Calculated properties

[HSE06+D3(BJ)] ordered Hf0.25Zr0.75S0.25Te1.75 (No. 156), Ti-on-Hf substitution, site fraction 1/4: substitution energy = 0.59 eV
[MACE-MPA-0 (machine-learned potential)] BMg2Ni3 (No. 166), Pt-on-Ni substitution, site fraction 1/12: substitution energy = -0.89 eV
[HSE06] ScZn2 (No. 194), Mg-on-Zn substitution (6-fold site), site fraction 1/24: substitution energy = 0.64 eV
[r2SCAN] Ag3Fr3Sb2 (No. 166), Cd-on-Ag substitution, site fraction 1/12 (remark: doubtful): substitution energy = 0.65 eV
[r2SCAN+D3(BJ)] AlNb2Sc (No. 123), Zr-on-Sc substitution, site fraction 1/8: substitution energy = -0.08 eV
[PET-OMAD-S+D3(BJ) (machine-learned potential)] AlGa3N6Sc2 (No. 12), C-on-N substitution (next to 2 Al, 1 Ga and 3 Sc), site fraction 1/18: substitution energy = 3.82 eV
[vdW-DF-cx] β-Si2W, Ti-on-Si substitution, site fraction 1/18 (remark: doubtful: it includes the strain energy of another functional's geometry): substitution energy = 0.11 eV
[HSE06] Ba4Ir2O9 (No. 164), S-on-O substitution (5-fold site), site fraction 1/18 (remark: doubtful: it includes the strain energy of another functional's geometry): substitution energy = 1.16 eV
[r2SCAN+SOC] infinite-layer SrCuO2 (P4/mmm), Si substituting for Cu, 1 in 8 (remark: doubtful: it includes the strain energy of another functional's geometry): substitution energy = -5.21 eV
[N12] AgTa8 (No. 139), In-on-Ag substitution, site fraction 1/5 (remark: doubtful: it includes the strain energy of another functional's geometry): substitution energy = -0.58 eV
[r2SCAN] MgCu2SiS4 (Pmn21), Ga substituting for Mg, 1 in 4: substitution energy = 2.95 eV
[rVV10] HfSe8Sn3 (No. 2), Sb-on-Se substitution (site 1 of 4), site fraction 1/16 (remark: doubtful): substitution energy = 0.85 eV
[HSE06] N8Y5Zr3 (No. 166), Hf-on-Zr substitution, site fraction 1/6: substitution energy = 0.02 eV
[PBEsol+D3(BJ)] rock-salt CdSe, Sb-on-Se substitution, site fraction 1/27 (remark: doubtful: it includes the strain energy of another functional's geometry): substitution energy = 1.92 eV
[PBEsol] P3PdSi2 (No. 44), S-on-P substitution (next to 2 Pd and 2 Si), site fraction 1/15: substitution energy = 0.08 eV
[r2SCAN] In3Mg2Ni3 (No. 193), Si-on-In substitution, site fraction 1/12: substitution energy = -0.36 eV
[PBEsol] Sb2SnTe4 (No. 166), Na-on-Sb substitution, site fraction 1/8 (remark: doubtful: it includes the strain energy of another functional's geometry): substitution energy = -0.74 eV
[r2SCAN+rVV10] ilmenite CdO3Sn, Re-on-Cd substitution, site fraction 1/8: substitution energy = 3.66 eV
[PET-MAD-S 1.6 (machine-learned potential)] delta′-NTi2, Nb-on-Ti substitution, site fraction 1/20: substitution energy = 0.69 eV
[PBEsol] Ca2Pt3RhSi4 (No. 21), Ge-on-Si substitution (site 3 of 3), site fraction 1/12: substitution energy = 0.46 eV
[r2SCAN+rVV10] Hf2S10SnTi2, As-on-S substitution (next to 1 Sn and 2 Ti) in a sheet, site fraction 1/30 (remark: doubtful): substitution energy = 2.64 eV
[LDA] CdKNaS4Sn (No. 82), Au-on-Cd substitution, site fraction 1/4 (remark: doubtful: it includes the strain energy of another functional's geometry): substitution energy = 1.58 eV
[PET-OMat-S (machine-learned potential)] GdTe6Tl9 (No. 87), Cd-on-Tl substitution (9-fold site), site fraction 1/18: substitution energy = 0.50 eV
[r2SCAN] CdO (No. 225), vanadium-on-Cd substitution, site fraction 1/16 (remark: doubtful: the run may have ended in a false, metastable or unconverged electronic or spin state): substitution energy = -1.89 eV
[HSE06] MgNi2 (No. 227), Ag-on-Ni substitution, site fraction 1/16: substitution energy = 0.65 eV
[PBEsol] GeMgP2 (No. 122), Mo-on-Ge substitution, site fraction 1/10: substitution energy = 1.25 eV
[r2SCAN] Ga2SeTe2 (No. 9), Cl-on-Se substitution, site fraction 1/6: substitution energy = 0.20 eV
[BEEF-vdW] O8Ta2Zn3 (No. 15), Au-on-Zn substitution (site 2 of 2), site fraction 1/6 (remark: doubtful: it includes the strain energy of another functional's geometry): substitution energy = 4.67 eV
[PBEsol] Cd4Se3Te3Zn2 (No. 156), Cu-on-Cd substitution (site 3 of 4), site fraction 1/12: substitution energy = 0.83 eV
[LDA] B8 MgTe, Bi-on-Mg substitution, site fraction 1/24 (remark: doubtful: it includes the strain energy of another functional's geometry): substitution energy = 2.48 eV
[BEEF-vdW] AgPdPt2Sc4 (No. 166), Hf-on-Sc substitution (8-fold site), site fraction 1/16 (remark: doubtful: it includes the strain energy of another functional's geometry): substitution energy = 0.58 eV
[PBEsol] Ge (No. 96), Re at a substitutional site (site 1 of 2), site fraction 1/48 (remark: doubtful): substitution energy = 3.32 eV